Computed values

[optB88-vdW//rev-vdW-DF2] surface reaction W(OH)Cl4(ads) + H(ads) → WCl4(ads) + H2O(ads) on W(110) (remark: the same calculation in rev-vdW-DF2 missed its lab check; only an estimate, as no saddle converged): activation barrier from the separately adsorbed reactants = 1.49 eV
[r2SCAN+rVV10//rev-vdW-DF2] Rh(111) surface reaction step Al(CH3)3F(s) + RhF5(s) → Al(CH3)2F(s) + Rh(CH3)F5(s), with (s) denoting an adsorbed surface species (remark: the same calculation in rev-vdW-DF2 missed its lab check; a bond is so stretched that an adsorbate may be little more than its pieces; a pose with a barely broken bond is lower; only an estimate, as no saddle converged; the slab's lower magnetic state isn't used; further bonds break past the saddle): activation barrier from the separately adsorbed reactants = 0.46 eV